DFT results

We ran r2SCAN on the point defect P_{Si} (site 1 of 2) in CsSiTe3 [Cc, monoclinic] (1 out of 8) (remark: doubtful) and found that its net spin moment of the cell is 0.333 μB and its largest spin moment on one atom is 0.071 μB.
We ran PBEsol on the point defect Pb_{In} in NaAg2InCl6 [R3, rhombohedral] (1 out of 4) (remark: doubtful) and found that its net spin moment of the cell is 0.489 μB and its largest spin moment on one atom is 0.054 μB.
We ran HSE06 on Sb substituting for S (site 1 of 4) in Mg2Pb5S7 [C2/m] (1 in 21) (remark: doubtful) and found that its net spin moment of the cell is 0.010 μB and its largest spin moment on one atom is 0.004 μB.
When Fe substituting for Mn in Mn2SCl2 [C2/m] (1 in 12) is calculated with TASK, the net spin moment of the cell is 1 μB and the largest spin moment on one atom is 4.561 μB.
We ran r2SCAN on the point defect Ce_{La} (site 2 of 2) in NaLa2NbO6 [R3, rhombohedral] (1 out of 6) and found that its net spin moment of the cell is 1 μB and its largest spin moment on one atom is 0.934 μB.
When Cr7Ge [R-3m, rhombohedral] (pair in the close arrangement) is calculated with MS-PBEl, the net spin moment of the cell is 0.001 μB.
We ran r2SCAN on the point defect Sn_{P} in BaSiP2O8 [C2/m, monoclinic] (1 out of 8) and found that its net spin moment of the cell is 1 μB and its largest spin moment on one atom is 0.581 μB.
When the point defect Rb_{Sr} in SrIn2SnO6 [R3, rhombohedral] (1 out of 4) is calculated with r2SCAN, the net spin moment of the cell is 1 μB and the largest spin moment on one atom is 0.165 μB.
When the point defect Nb_{Y} in M'-yttrium orthotantalate [P2/c, monoclinic] (1 out of 4) is calculated with LDA, the net spin moment of the cell is 2 μB and the largest spin moment on one atom is 1.335 μB.
We ran PBEsol+D3 on the point defect Cu_{Cd} in MgCdI4 [R-3m, rhombohedral] (1 out of 4) and found that its net spin moment of the cell is 1 μB and its largest spin moment on one atom is 0.307 μB.
When the point defect v_{Zr}[0] (8-fold site) in Zr3TiO8 [I-42m, tetragonal] (24 atoms/cell) is calculated with HLE16, the net spin moment of the cell is 4 μB and the largest spin moment on one atom is 0.784 μB.
We ran HSE06 on the point defect Se_{S} (site 2 of 2) in MnCr2GeS6 [R3, rhombohedral] (1 out of 18) and found that its net spin moment of the cell is 27.91 μB and its largest spin moment on one atom is 3.721 μB.
We ran r2SCAN on the point defect Co_{V} (next to 6 N) in Zr4V2C3N3 [P3m1, trigonal] (1 out of 6) (remark: doubtful) and found that its net spin moment of the cell is 5.375 μB.
We ran mBJ on the point defect C_{N} (next to 1 Ge, 1 Hf and 2 Si) in HfGe3Si2N8 [C2/m, monoclinic] (1 out of 16) and found that its net spin moment of the cell is 1 μB and its largest spin moment on one atom is 0.419 μB.
When Bi substituting for Ca in CaAl2O4 [P21/m] (1 in 4) is calculated with r2SCAN, the net spin moment of the cell is 1 μB and the largest spin moment on one atom is 0.190 μB.
When a neutral Te vacancy (site 1 of 3) in W2Mo2S5Te3 [P3m1] (48-atom cell) is calculated with MS1, the net spin moment of the cell is 0.064 μB and the largest spin moment on one atom is 0.018 μB.